Calculations on the point defect F(S) in Ag4P2S7 (space group C2/c) (Wyckoff site 8f, x = 0.0, y = 0.37, z = 0.6) with r²SCAN with HSE06 band edges yield a (+/−) CTL above the VBM of 1.65 eV and a (+/−) CTL below the CBM of 1.25 eV.